First-principles data

Mg at the Rh(111)/α-quartz SiO₂(0001) coincidence interface with O-terminated SiO₂ (substituting for Rh 0.8 Å from the interface plane, towards the SiO2, one solute atom per 0.81 nm², matched at 13:4 surface cells, rotated by 13.9°, SiO2 strained by -1.5% and -1.5%) was studied in r2SCAN meta-GGA (remark: not checked against measurements; an idealized interface, with no sites tried inside the SiO2; a lower, rearranged form isn't counted; the solute relaxes over 1 Å off that site), where its segregation energy relative to a substitutional site in bulk Rh (negative = favorable segregation) equals -2.60 eV. Within r2SCAN+rVV10//rev-vdW-DF2, cyclo[CH2CH2CH2CHCH] adsorbed on Si-terminated NbSi2(10-12) (remark: the same calculation in rev-vdW-DF2 missed its lab check) is found to have a ΔE_ads (negative for stable adsorption) of -1.27 eV and a formation energy with CH₄(g) and H₂(g) as reference states of 4.16 eV. Within ωB97M-V/C-PCM//B3LYP-D4, the oxidation of SiH₂F–GeH₃ (SiGe model cluster) at the Si–Ge bond by CH3COOOH(aq) (reactants plus 3 explicit H2O, etchant conc. 1 M, multistep oxidative route) (remark: this method missed its lab check; ωB97M-V's barriers for Ge and SiGe are far above those from measured etch rates) is found to have a ΔG‡(25 °C, largest rise from reactants or any earlier minimum) of 83.3 kJ mol⁻¹ and a log10 of the reaction rate per bond in 1/s from the Eyring equation at 25 °C with 1 M etchant of -1.8. Mo(C6H6)2 adsorbed on a full inhibitor layer of (dimethylamino)trimethylsilane (bound by SiMe3(NMe2) → SiC5H14N* + ½ H2; 2.0 per nm²) on clean (110) facet of Mo (cell footprint 1.54 nm², gas pressure set to 10 Pa) was studied in transition-state theory on optB88-vdW//r2SCAN+rVV10 (remark: not checked against measurements; a structure isn't fully relaxed; with estimated vibrations), where its base-10 logarithm of the equilibrium fractional coverage of the intact adsorbate at 250 °C, without reactions equals -6.0. Within r2SCAN+rVV10, a C atom (bonded to 2 O and C) of intact adsorbed acetic acid on dried a-SiO₂ slab with a free OH coverage of 1.4 nm⁻² and strained Si exposed at the surface (adsorbed at an areal density of 0.69/nm²) (remark: one small patch, and a learned potential made the glass; the surface is metastable, as it has a lower form; at best metastable, as a reacted form is lower) is found to have a C-O bond length (min) of 1.27 Å, a largest bonded C–O distance of 1.28 Å, a r(C-C) of 1.48 Å and a height above the topmost non-hydrogen atom of the adsorbate-free surface of 0.8 Å. Within rev-vdW-DF2, the reaction MoH2Cp2* → MoHCp2* + H* on Si-terminated hexagonal MoSi2(10-11) (remark: this method missed its lab check) is found to have a forward activation barrier from the adsorbed reactant of 0.22 eV and an apparent activation energy relative to the gas-phase reactant of -1.02 eV. Within r2SCAN+rVV10, Dy-doped polar orthorhombic ZrO₂ (Pca2₁) with Dy on 6.25% of cation sites and charge-compensating vacancies on 1.56% of O sites (zero stress, single Zr₃₀Dy₂O₆₃ SQS cell, homogeneous polarization switching with polar and spacer layers interchanged) is found to have a mean anion shift relative to the cation sublattice of 0.523 Å and an effective charge per anion over the polarization reversal path of -1.97 e. the gas-phase dissociative electron attachment e⁻ + PhEt → CH2Ph⁻ + CH3 (parent molecule: ethylbenzene) was studied in CCSD(T)//ωB97X-D3(BJ) (remark: not checked against measurements), where its 0 K thermochemical threshold energy equals 2.41 eV. the gas-phase reaction CuCp(SMe2) → CuCp + Me2S was studied in a collision-limit estimate on ωB97M-V//PBE0-D3(BJ) (remark: not checked against measurements), where its log10 of the upper limit to the high-pressure-limit rate constant (s⁻¹) at 200 °C equals 0.8, its log10 of the upper limit to the high-pressure-limit rate constant (s⁻¹) at 300 °C equals 3.7 and its log10 of the upper limit to the high-pressure-limit rate constant (s⁻¹) at 400 °C equals 5.7. An In atom (bonded to 5 O at 2.10 to 2.18 Å) in a-InZnO (In:Zn = 1:3) (defect-free quenched configuration #3) was studied in r2SCAN meta-GGA (remark: such values missed their lab check, which had only other elements; a learned potential made the glass), where its ¹¹⁵In NQCC (C_Q) equals 205 MHz and its EFG asymmetry parameter η equals 0.83. F on As's site in cubic BAs (space group F-43m) was studied in DD-RSH-CAM, where its emission linewidth at room temperature for electron capture by the +1 charge state equals 0.25 eV. Within LC-ωPBE-D3(BJ)/SMD//B3LYP-D4, the reaction of liquid water with SiH(GeH₃)F-H (a cluster model of SiGe) that breaks the Si-H bond (neat H₂O, associative path, 3 added explicit H₂O) (remark: this method missed its lab check) is found to have a ΔGRC relative to isolated reactants (T = 25 °C) of 19.2 kJ mol⁻¹, a relative Gibbs free energy of TS1 (Si-O bond forming and 2 H transfers, 25 °C, separated reactants set to zero) of 61.6 kJ mol⁻¹, a ΔG(separated reactants → intermediate adduct) at 25 °C of 60.5 kJ mol⁻¹, a relative Gibbs energy of TS2 (Si-H cleavage and H transfer, 25 °C, separated reactants = 0) of 74.3 kJ mol⁻¹ and a G(product complex) − G(separated reactants) at 25 °C of -61.3 kJ mol⁻¹. Within ωB97M-V/SMD//B3LYP-D4, the third intermediate in the aqueous cleavage of the Si-N bond of Si(NH2)3-NHSiH3 (a cluster model of silicon nitride) by water (helped by HF) (3 further explicit waters, etchant at 1 mol/L, associative path; at this point: adduct) is found to have a Si(central)–N(leaving) Wiberg index of 0.41, an IAO partial charge of the central Si of 1.73 e, an IAO-derived partial atomic charge on the N being displaced of -0.94 e and a Wiberg index of the Si–O bond just formed of 0.71. Within r2SCAN meta-GGA, a freestanding nanowire (growth direction [100], diameter 0.61 nm) of NbP (space group I4₁md) (6-atom Nb₃P₃ repeat unit) is found to have an average relaxation-induced bond strain with respect to the ideal as-cut geometry of -0.5 % and a greatest width of the nanowire between atomic centres of 3.7 Å. the reaction Ta(NH₂)₄(g) + e⁻ → Ta(NH₂)₃⁻(g) + NH₂(g) was studied in r2SCAN-D4//ωB97X-D3(BJ) (remark: not checked against measurements), where its 0 K thermochemical threshold energy equals 3.89 eV. the gas-phase ion-pair formation e⁻ + SiH2(NEt2)2 → SiH(NEt2)2⁺ + H⁻ + e⁻ was studied in PBE0-D3(BJ)//ωB97X-D3(BJ) (remark: not checked against measurements), where its 0 K thermochemical threshold energy equals 8.41 eV. Within RPBE//rev-vdW-DF2, the H-transfer step from adsorbed N(CH₃)₂ to the Ir(111) surface, N(CH₃)₂* → CH₃NCH₂* + H* (remark: not checked against measurements) is found to have a reaction energy with each species adsorbed separately of -0.46 eV. Within scalar-relativistic ωB97M-V, the He–Al pair (neutral atoms, isolated) (unrestricted formalism, lowest electronic state obtained) (remark: unlike r2SCAN's) is found to have a net number of unpaired electrons at 0.4 Å of 1. Within LAK ΔSCF on r2SCAN geometries, a Zn atom (neighbours O at 1.94, 1.98, 2.05, 2.16 and 2.41 Å; nearest metal Zn at 2.81 Å) in amorphous In-Zn oxide (In:Zn = 1:5) (defect-free, quenched sample 2) (remark: not checked against measurements; a learned potential made the glass) is found to have a zinc 2p core-level binding energy minus its mean value in the film without defects of 0.16 eV. A pair of nitrogen interstitials in Cu (space group Fm-3m) (pair at 4.37 Å in a cell of 108 lattice sites, no bridging host atoms, 6 Cu in the first shell of each N) was studied in PBEsol on rescaled r2SCAN geometries (remark: not checked against measurements; may not be converged with the k-mesh), where its binding energy (positive for attraction) equals 0.001 eV. the F_O defect in a-In-Zn-O (In/Zn = 2/1) was studied in r2SCAN meta-GGA (remark: a learned potential made the glass; not checked against measurements; the sites that gave a value needn't be typical), where its intersite standard deviation of the energy change on filling the oxygen vacancy (per ½F₂ consumed, vacant site charge 0, filled site charge +1, εF at the CBM) equals 0.54 eV. the surface dissociation step H₂(ad) → 2 H(ad) on nickel(111) was studied in rev-vdW-DF2 (remark: it probably has a faster way to split), where its breaking H–H bond length in the transition state equals 1.13 Å, its abs(ν_imag) at the TS, rigid slab equals 769 1/cm, its net Bader charge of the adsorbate at the transition state equals -0.10 e and its ZPE correction to the forward barrier equals -0.10 eV. The reaction Hf(NMe2)4 → HfC8H24N4(H)* (in which the surface's O-H bond parts, with what it took from the surface in brackets; Hf(NMe2)4 = tetrakis(dimethylamido)hafnium) at a full inhibitor layer of pivalic acid (bound by tBuCOOH + OH* → C5H9O2* + H2O; 3.3 per nm²) on a-HfO₂ with a surface OH coverage of 6.7 per nm² (A = 1.19 nm² per cell) was studied in r2SCAN+rVV10 (remark: an unconfirmed saddle; one patch of a glass that a learned potential made), where its Bader charge on the reacting O atom in the transition state equals -1.31 e, its Bader charge on the reacting H atom in the transition state equals 0.56 e and its Bader charge on the reacting N atom in the transition state equals -1.21 e. Within r2SCAN+rVV10, aluminum and niobium co-doped Hf₀.₅Zr₀.₅O₂, monoclinic P21/c polymorph, 12.5% and 12.5% of cation sites respectively (σ = 0, single SQS configuration, Hf₁₂Zr₁₂Al₄Nb₄O₆₄) is found to have an effective CN of Al of 5.2, a mean bond length at Al sites of 1.922 Å, an effective CN of Hf of 6.6, a mean bond length at Hf sites of 2.118 Å, an effective CN of Zr of 6.5 and a mean bond length at Zr sites of 2.121 Å.